Computed values

compound & system & method & remark & Ru-Ru bond length (min) [Å] & longest Ru–Ru bond [Å] & length of the Ru-F bond to the adsorbed species [Å] \\
\hline
bare Ru(0001) & surface Ru atom (bonded to 9 Ru, and to F of the adsorbate; level with the adsorbate-free surface's top heavy atom; one of 9 alike) beside reacted ClF3 (split into Cl (on Ru) and 3 × F (on Ru)), coverage 0.99 per nm² & r2SCAN+rVV10 & other products may be lower & 2.55 & 2.76 & 2.22 \\